Q: What does HSE06 give for missing O atom with S added, near the boundary of amorphous HfO2 on amorphous In2O3 (depth in a-In2O3 = 6.5 Å, relative to interface 1) (remark: one site in one model; a lower structure may be missing; not checked against measurements)?
A: The passivation energy ΔE_pass relative to solid orthorhombic S8 (negative = exothermic), E_F at midgap of amorphous In2O3 is 0.20 eV and the passivation reaction energy ΔE (reactant H2S, product H2, negative if exothermic), E_F at amorphous In2O3 midgap is 0.63 eV.

Task: estimate the HISS result for a Si dangling bond (backed by two N and one O) with added S near the interface of SiO2 on Si3N4 (0.7 Å into the amorphous Si3N4 from interface 2) (remark: one site in one model; the site was built around H, so may be tight; a lower structure may be missing; not checked against measurements).
Answer: passivation energy ΔE_pass relative to solid orthorhombic S8 (negative = exothermic), E_F at midgap of amorphous Si3N4 -0.70 eV and passivation reaction energy ΔE (reactant H2S, product H2, negative if exothermic), E_F at amorphous Si3N4 midgap -0.20 eV

Q: What does HISS give for a Si dangling bond (backed by three Si) with added S near the interface of SiO2 on Si0.75Ge0.25(001) strained to Si (within Si0.75Ge0.25, 0.8 Å from interface no. 2) (remark: one site in one model; the site was built around H, so may be tight; a lower structure may be missing; the passivant also bonds to other atoms; the defect moves or rebonds away from this site; a nearby site is lower; not checked against measurements)?
A: The passivation reaction energy (negative if exothermic) exchanging atoms with orthorhombic S8 (Fermi level at mid-gap of Si0.75Ge0.25) is -1.14 eV and the passivation reaction energy (negative if exothermic) from H2S, releasing H2 (Fermi level at mid-gap of Si0.75Ge0.25) is -0.64 eV.